Computed values

1. amorphous InGaZnO4 of low density (5.53 g/cm³), O atom (bonded to 4 In; 3.26 Å from the defect) at an O vacancy (charge 0; the missing O was bonded to 4 In; nearest metals In at 2.0 Å, In at 2.1 Å, In at 2.5 Å, In at 2.5 Å and Ga at 3.5 Å): HSE06 on r²SCAN geometries (remark: such values missed their lab check; a learned potential made the glass) quadrupole coupling C_Q of ¹⁷O -2.72 MHz